{"formula": "orthorhombic Nb3O2Cl5", "sg": "No. 58", "xc": "r2SCAN meta-GGA", "hole effective mass along a [m₀]": 3.7, "hole eff. mass (b direction) [m₀]": 3.8, "effective mass of holes in the c direction [m₀]": 12}
{"formula": "tetragonal Cu4TiSc3", "sg": "No. 123", "xc": "r2SCAN meta-GGA", "avg. Bader charge (Sc) [e]": 1.49, "avg. Bader charge (Ti) [e]": 1.20, "avg. Bader charge (Cu) [e]": -1.42}
{"formula": "monoclinic Sn3InPt2Ca2", "sg": "No. 8", "xc": "r2SCAN meta-GGA", "Sn 5s orbital occupancy per atom": 1.5, "DOS-weighted average of E − E_F over occupied Sn 5s states [eV]": -7.75, "Sn 5p orbital occupancy per atom": 3.0, "DOS-weighted average of E − E_F over occupied Sn 5p states [eV]": -3.36}
{"formula": "NbVSnC", "sg": "P-3m1", "xc": "r2SCAN meta-GGA", "N_4d(E_F) of Nb in states/(eV·Nb atom)": 0.67, "N_3d(E_F) of V in states/(eV·V atom)": 1.01, "N_5s(E_F) of Sn in states/(eV·Sn atom)": 0.041, "N_5p(E_F) of Sn in states/(eV·Sn atom)": 0.20, "N_2p(E_F) of C in states/(eV·C atom)": 0.098}
{"formula": "monoclinic W2AmCsO8", "sg": "No. 15", "xc": "r2SCAN meta-GGA", "avg. Bader charge (Cs) [e]": 0.88, "avg. Bader charge (Am) [e]": 2.24, "avg. Bader charge (W) [e]": 3.06, "avg. Bader charge (O) [e]": -1.16}
{"formula": "monoclinic ordered Sr1.25Ca0.75Si", "sg": "No. 6", "xc": "r2SCAN meta-GGA", "effective electron mass in the b direction [m₀]": 0.13, "electron m* (∥ c) [m₀]": 0.58, "m_e* (⊥ bc) [m₀]": 0.69}
{"formula": "tetragonal InTiHf2C", "sg": "No. 123", "xc": "r2SCAN meta-GGA", "formation energy from the elements [eV per atom]": -0.6}
{"formula": "hexagonal Rh6SrB4", "sg": "No. 191", "xc": "r2SCAN meta-GGA", "worst-axis ρ_0λ [×10⁻¹⁶ Ω m²]": 24.0}